Calculated properties

compound	system	method	remark	mixing energy relative to isostructural Sn2S3Se and Hf2S3Se sheets [meV atom⁻¹]
HfSnS3Se	sheet	SCAN	doubtful: it includes the strain energy of another functional's geometry	56.91
SnHf3S6Se2	two-dimensional (2D) nanosheet	rev-vdW-DF2	doubtful: it includes the strain energy of another functional's geometry	42.25